Computed values

Q: What does r2SCAN on HSE06 geometries give for Si replacing Al paired with Ge replacing Al in sapphire (alumina) (charge +1, spin 1/2, about C1 symmetry, nucleus: Al with 6 O at 1.84 to 2.00 Å, 3.43 Å from the atom with the most spin) (remark: this charge is never the stable one)?
A: The ²⁷Al quadrupolar coupling constant is -3.29 MHz and the Voronoi spin population of the atom is 0.003 electrons.

Q: What does PBEsol on HSE06 geometries give for an Al-site vacancy paired with Hf replacing Al in aluminum nitride (charge +1, spin 3/2, about Cs symmetry, nucleus: Al with 4 N at 1.85 to 1.89 Å, 3.82 Å from the atom with the most spin, mean of 2 alike) (remark: the ground state is unsure)?
A: The ²⁷Al quadrupolar coupling constant is -5.59 MHz and the Voronoi spin population of the atom is 0.002 electrons.